Simulation summary

Q: What does r2SCAN+rVV10 give for orthorhombic TiGe2(111) on monoclinic GdNbO4(110) (remark: this method failed a lab check: work of separation)?
A: The W_sep is 0.741 J m⁻².

Q: What does r2SCAN+rVV10 give for Fe2P-type Pd2Si(10-10) on α-W(100), lattice match 3?
A: The W_sep is 4.44 J m⁻², the closest atomic contact across the interface is 2.41 Å and the Φ(Pd2Si) − Φ(W) is 0.296 eV.